Simulation summary

We ran TM on Cs2NaLiSe2 [P-4m2] and found that its formation energy referenced to the P4/nmm phases of CsNaSe and CsLiSe is 22.37 meV/atom.